{"compound": "AlMo3", "space_group": "Pm-3n", "system": "bound H–vacancy pair, with the vacancy on the Mo site,", "method": "RPBE on rescaled r²SCAN geometries", "remark": "not checked against measurements", "base-10 logarithm of the number of vacancies per host atom needed to bind half of the hydrogen atoms at 100 °C": -11.6, "base-10 logarithm of the number of vacancies per host atom needed to bind half of the hydrogen atoms at 400 °C": -6.5, "base-10 logarithm of the number of vacancies per host atom needed to bind half of the hydrogen atoms at 800 °C": -4.1}
{"compound": "clean Si(001)-(2×1) surface", "system": "reaction SnH4(g) → SnH3* + H* (dissociative adsorption) at the two atoms of one dimer (bare Ge and bare Ge), surface cell area 2.36 nm²", "method": "HSE06-D3(BJ)//r²SCAN+rVV10", "remark": "r2SCAN+rVV10 missed its lab check on barriers", "activation energy from the adsorbed state [eV]": 0.20, "ΔE_TS with reactants at infinite separation as reference [eV]": -0.51, "reverse barrier [eV]": 1.62}
{"compound": "gas-phase electron-impact dissociative ionization RuO2F + e⁻ → F⁺ + RuO2 + 2e⁻", "method": "r²SCAN-D4//ωB97X-D3(BJ)", "remark": "not checked against measurements", "thermochemical threshold at 0 K [eV]": 22.22}
{"compound": "amorphous InGaZnO4", "system": "O atom (bonded to 1 In, 1 Ga and 2 Zn at 1.90 to 2.17 Å) (the lower in coupling of 2 such), defect-free quenched configuration #5", "method": "HSE06 on r²SCAN geometries", "remark": "such values missed their lab check; a learned potential made the glass", "electric quadrupole coupling constant C_Q of the O-17 nucleus [MHz]": -3.10}
{"compound": "H–N bond cleavage in adsorbed NH, leaving H* and N*, on IrAl(110) with mixed Al/Ir termination", "method": "RPBE//rev-vdW-DF2", "remark": "not checked against measurements", "reaction energy relative to isolated adsorbed species, without coadsorbate interactions [eV]": 0.49}
{"compound": "clean Si(100)-p(2×2) with buckled dimers", "system": "O atom (bonded to C, and to Si of the surface) of intact adsorbed EtCOOH, coverage 0.85 × 10¹⁴ cm⁻²", "method": "HSE06 ΔSCF on r²SCAN+rVV10 geometries", "remark": "not checked against measurements", "core-level O 1s binding-energy shift (relative to O bonded to C in gaseous EtCOOH) [eV]": -2.02}
{"compound": "hydroxylated m-HfO2(-111) slab with 2.3 singly coordinated and 2.3 bridge-bonded OH groups per nm² of surface", "system": "C atom (in C5MoO5; bonded to O and Mo; C-O 1.14 Å, C-Mo 2.08 Å; one of 4 alike) of the adsorbed product of the step Mo(CO)6 → Mo(CO)5* + CO, coverage 0.76 × 10¹⁴ cm⁻²", "method": "HSE06 ΔSCF on r²SCAN+rVV10 geometries", "remark": "its lab check passed, but had no case like this; the product may have lower forms", "BE(C 1s) relative to E_vac of the surface prior to adsorption (single-line experimental calibration) [eV]": 292.61}
{"compound": "cyclo[C(CH2CH3)(SiI)CHCHCHCH] on Ru/Si-terminated CsCl-type RuSi(110)", "method": "rev-vdW-DF2", "remark": "this method missed its lab check", "formation energy relative to CH4(g), SiH4(g), HI(g) and H2(g) [eV]": 4.35}
{"compound": "CuNiSb2", "space_group": "P-3m1", "system": "crystal structure from r2SCAN", "method": "PBEsol + Boltzmann transport with a constant mean free path", "remark": "not checked against measurements", "three-axis average of the transverse orbital MR at a field-mean free path product of 100 T nm [%]": 1.1, "three-axis average of the transverse orbital MR at a field-mean free path product of 1000 T nm [%]": 34, "three-axis-averaged longitudinal orbital magnetoresistance at Bλ = 100 T·nm [%]": 0.69, "three-axis-averaged longitudinal orbital magnetoresistance at Bλ = 1000 T·nm [%]": 19}
{"compound": "α-cristobalite SiO2(101) surface with 4.9 OCH3/nm²", "system": "band of the symmetric C-H stretch of CH3 bonded to O (8 modes per cell), 1.6 nm² supercell", "method": "r²SCAN+rVV10", "remark": "such values missed their lab check in r2SCAN+rVV10", "intensity-weighted band centre (harmonic) [cm⁻¹]": 3001, "anharmonic wavenumber ν̃_anh (Morse approximation) [cm⁻¹]": 2872, "harmonic wavenumber after deuteration (H → D) [cm⁻¹]": 2150}
{"compound": "BSc3Sn", "space_group": "Pm-3m", "method": "r²SCAN + Boltzmann transport with electron-phonon scattering", "remark": "this method missed its lab check on Hall coefficients for a constant mean free path", "ordinary low-field Hall coefficient R_H at 295 K (negative for electrons) [×10⁻¹⁰ m³/C]": -18.6, "lattice-scattering-limited Hall mobility at 295 K [cm²/Vs]": 33}
{"compound": "4H-carborundum", "system": "point defect Ir(i), net magnetization 0 μB (q = +1), 1 μB (q = 0)", "method": "r²SCAN", "remark": "such energies were too low in their lab check", "photon energy of vertical emission on electron capture at charge +1, if radiative [eV]": 0.72, "vertical optical ionization energy, electron to the conduction band, initial charge state 0 [eV]": 1.95, "vertical emission energy for radiative hole capture at charge state 0 [eV]": 0.66, "E_abs for hole photoemission to the valence band from q = +1 (vertical) [eV]": 1.89}
{"compound": "Ni–Bi pair (neutral atoms, isolated)", "system": "for the lowest-energy unrestricted determinant found", "method": "scalar-relativistic r²SCAN", "expectation value of S² at a separation of 1.4 Å": 3.76, "expectation value of S² at a separation of 1.5 Å": 3.76, "expectation value of S² at a separation of 1.6 Å": 0.76, "expectation value of S² at a separation of 1.8 Å": 0.76, "expectation value of S² at a separation of 2 Å": 0.89, "expectation value of S² at a separation of 2.2 Å": 3.76}
{"compound": "the gas-phase reaction Ir(thd)(CO)2 + H2 → IrH(CO)2 + Hthd", "system": "thd: 2,2,6,6-tetramethyl-3,5-heptanedionato", "method": "r²SCAN-D4//PBE0-D3(BJ)", "remark": "not checked against measurements; the saddle lies below the separated products; oxidative addition wasn't searched", "one-step enthalpic barrier at 298 K, measured from the isolated reactants [kJ mol⁻¹]": 131.0}
{"compound": "amorphous Ga-Zn oxide (Ga:Zn = 1:1)", "system": "O atom (bonded to 1 Ga and 2 Zn; to 2 Ga and 1 Zn without the defect; 3.40 Å from the defect) at an O vacancy (charge +2; the missing O was bonded to 1 Ga and 3 Zn; nearest metals Ga at 2.1 Å, Zn at 2.2 Å, Zn at 2.2 Å, Zn at 2.2 Å and Ga at 3.0 Å)", "method": "LAK on r²SCAN geometries", "remark": "such values missed their lab check; a learned potential made the glass; includes a lasting rearrangement of the glass", "electric quadrupole coupling constant C_Q of the O-17 nucleus [MHz]": 4.29}
{"compound": "MoCl4 adsorbate on Mo(111)", "method": "detailed balance with unit sticking on rev-vdW-DF2", "remark": "this method missed its lab check on binding energies; some starts fell apart, so it may be short-lived", "log10(k_d/s⁻¹) for desorption at 200 °C": -41.4, "log10(k_d/s⁻¹) for desorption at 300 °C": -31.0, "log10(k_d/s⁻¹) for desorption at 400 °C": -23.8}
{"compound": "near-interface C–H complex (C on the Si site) in SiO2/Si(001)", "system": "3.8 Å deep in Si, measured from interface 1", "method": "r²SCAN", "remark": "one site in one model; shallow levels aren't counted", "stable charge state throughout the Si band gap [e]": 0.00}
{"compound": "cobalt disilicide", "space_group": "Fm-3m", "system": "cubic fluorite phase, [210] tensile loading, zero lateral and shear stresses", "method": "r²SCAN", "lateral strain ε_lat normal to the plane containing the load axis and [001] at 1% longitudinal tensile strain [%]": -0.2, "lateral strain ε_lat normal to the plane containing the load axis and [001] at 2.5% longitudinal tensile strain [%]": -0.5, "lateral strain ε_lat normal to the plane containing the load axis and [001] at 5% longitudinal tensile strain [%]": -1.0, "lateral strain ε_lat normal to the plane containing the load axis and [001] at 7.5% longitudinal tensile strain [%]": -1.6, "lateral strain ε_lat normal to the plane containing the load axis and [001] at 10% longitudinal tensile strain [%]": -2.1}
{"compound": "Nb3S6Sn", "space_group": "P63/mcm", "system": "crystal structure from r2SCAN", "method": "PBEsol + Boltzmann transport with a constant mean free path", "remark": "the same calculation in r2SCAN missed its lab check; so anisotropic that a polycrystal's value can lie far from the mean", "ordinary R_H at 295 K (H ∥ a, low-field limit, negative if electron-like) [×10⁻¹⁰ m³/C]": 14.7, "R_H (ordinary, B → 0, B ∥ c, T = 295 K, negative if electron-like) [×10⁻¹⁰ m³/C]": 15.5, "ordinary Hall effect (OHE) coefficient averaged over orientations at 295 K (weak field, negative for electrons) [×10⁻¹⁰ m³/C]": 14.9}
{"compound": "gas-phase reaction AlH2(iPr) → AlH2 + iPr", "method": "CCSD(T)//PBE0-D3(BJ)", "remark": "not checked against measurements", "bond strength as the dissociation enthalpy at T = 298 K [kJ mol⁻¹]": 299.2}
{"compound": "gaseous FeS⁺", "system": "sextet, cation of: iron monosulfide", "method": "ωB97X-D3(BJ)", "remark": "a ground state's spin is unsure", "ZPE [eV]": 0.030, "harmonic vibrational wavenumber [cm⁻¹]": 488}
{"compound": "gas-phase dissociation RhCp(CO)(SMe2) → RhCp(SMe2) + CO", "method": "PBE0-D3(BJ)//ωB97X-D3(BJ)", "remark": "not checked against measurements; a ground state's spin is unsure", "energy required to break the bond at T = 0 K [eV]": 2.46}
{"compound": "H at the Mo(110)/TaN(0001) coincidence interface with Ta-terminated WC-type TaN", "system": "one solute per 1.05 nm² of interface, lattice-matched at 15:14 surface cells with a 0.4° twist, mismatch strain of 1.4% and -0.7% taken up by TaN", "method": "RPBE", "remark": "the same calculation in r2SCAN missed its lab check; an idealized interface, with no sites tried inside the TaN", "ΔW_sep per solute atom (Rice-Wang), solute on the TaN fracture surface, negative for embrittlement [eV]": -1.20}
{"compound": "the gas-phase dissociative electron attachment e⁻ + iPr-amd → (CH3)2CHNC(CH3)N + iPr⁻", "system": "parent molecule: the neutral radical of the N,N'-diisopropylacetamidinato ligand", "method": "B2GP-PLYP-D3(BJ)//ωB97X-D3(BJ)", "remark": "not checked against measurements", "thermochemical threshold at 0 K [eV]": 3.44}
{"compound": "bare ruthenium(0001)", "system": "reaction HfCl4 → HfCl3* + Cl* at a full inhibitor layer of trimethoxy(propyl)silane (bound by Si(nPr)(OMe)3 → SiC6H15O3* + ½ H2; 1.9 per nm²), 1.57 nm² slab cell, gas phase at 10 Pa", "method": "transition-state theory on rev-vdW-DF2//r²SCAN+rVV10", "remark": "not checked against measurements; from a constrained structure, not a true saddle; the inhibitors move aside, over an unknown barrier; the top may be a constrained point on the way into the layer; with estimated vibrations", "log10 of the site-normalized net reaction rate in s⁻¹ at 150 °C, with competing channels neglected": -1.5, "log10 of the site-normalized net reaction rate in s⁻¹ at 250 °C, with competing channels neglected": -1.1, "log10 of the site-normalized net reaction rate in s⁻¹ at 350 °C, with competing channels neglected": -1.0}
{"compound": "vacancy-compensated Pb-doped Pca2₁ Hf0.5Zr0.5O2, Pb on 6.25% of cation sites and vacancies on 3.12% of O sites", "system": "fully relaxed, single Hf15Zr15Pb2O62 SQS", "method": "r²SCAN", "remark": "not checked against measurements", "average high-frequency dielectric constant ε_∞": 4.98}
{"compound": "bare TiN(100) surface", "system": "MoF6 adsorbed on a full inhibitor layer of bis(dimethylamino)dimethylsilane (bound by SiMe2(NMe2)2 → SiC4H12N* + C2H6N*; 1.1 per nm²), less one molecule per cell,, 1.78 nm² surface unit cell", "method": "transition-state theory on r²SCAN+rVV10", "remark": "not checked against measurements; with estimated vibrations", "activation energy for molecular desorption from the Arrhenius equation at 400 °C [eV]": 5.79, "log10(ν_des / s⁻¹) for desorption of the intact molecule at 400 °C": 17.8, "base-10 logarithm of the rate constant for desorption of the intact molecule in s⁻¹ at 250 °C": -38.0, "base-10 logarithm of the rate constant for desorption of the intact molecule in s⁻¹ at 400 °C": -25.5, "base-10 logarithm of the rate constant for desorption of the intact molecule in s⁻¹ at 550 °C": -17.7}
{"compound": "S substituting for Ru at the metastable form of the coincidence interface of RuAl(110) with O-terminated α-quartz SiO2(0001)", "system": "one solute per 1.26 nm² of interface, lattice-matched at 10:6 surface cells with a 0° twist, mismatch strain of 1.1% and -1% taken up by SiO2", "method": "r²SCAN", "remark": "not checked against measurements; an idealized interface, with no sites tried inside the SiO2; the partner has distorted; the clean interface may be only metastable; a lower, rearranged form isn't counted; the host has moments that may be an artifact; the interface was relaxed in a higher electronic state; the conductor would break within itself first; the fracture surfaces are metastable; the bare oxygen-rich face may have a lower form", "free-surface segregation energy from a substitutional site in bulk RuAl (negative if bound), solute on the RuAl fracture surface [eV]": -4.24}
{"compound": "amorphous 10:1:1 indium-gallium-zinc oxide", "system": "O atom (bonded to 2 In and 1 Ga; 3.00 Å from the defect) at interstitial H (charge -1; as a hydroxyl; nearest metals Ga at 2.4 Å, In at 2.8 Å, In at 3.0 Å, In at 3.1 Å and In at 3.1 Å)", "method": "r²SCAN", "remark": "not checked against measurements; a learned potential made the glass; metals trap two of the electrons, and in HSE06 such forms are almost never as stable as charge +1; includes a lasting rearrangement of the glass; without the cell's charged background, about 0.2 eV higher per unit of positive charge; with the core hole its sign may differ", "O 1s binding energy shift without final-state effects, relative to the O average in the defect-free film [eV]": -0.19, "initial-state O 1s core-level binding energy shift relative to the same atom in the defect-free structure [eV]": -0.36}
{"compound": "RhSi", "space_group": "Pnma", "system": "Rh-Si divacancy", "method": "r²SCAN + transition-state theory with r²SCAN vibrations", "remark": "this method missed its lab check on diffusion in compounds; a lower path may exist", "log₁₀ of the defect's own diffusivity parallel to b (cm²/s, not multiplied by defect concentration) at 300 °C": -14.9}
{"compound": "alpha-aluminium oxide", "system": "point defect Cr(Al)", "method": "r²SCAN", "shortest Cr–O bond length, q = +3 [Å]": 1.72, "Δr(Cr) from the lattice site, q = +3 [Å]": 0.01, "shortest Cr–O bond length, q = 0 [Å]": 1.94, "Δr(Cr) from the lattice site, q = 0 [Å]": 0.03, "shortest Cr–O bond length, q = -1 [Å]": 1.97, "Δr(Cr) from the lattice site, q = -1 [Å]": 0.09}
{"compound": "atomic H on the mixed Al/Rh-terminated RhAl(110) surface", "method": "rev-vdW-DF2", "Bader charge on the adsorbate (net) [e]": -0.34, "adsorbate-induced work function change, one adsorbate per 1.01 nm² [eV]": 0.01, "highest harmonic vibrational frequency of the adsorbate [cm⁻¹]": 1059}